DFT results

| Compound | Case | Method | Remark | ΔE vs. the polar structure [meV per 4-atom cell] |
|---|---|---|---|---|
| an SnS-type monolayer of SnSe | at +2% strain along the armchair axis with the other axis held, in a form with the polar displacement turned along the zigzag axis, on the polar form's lattice | LDA | not checked against measurements | 3.01 |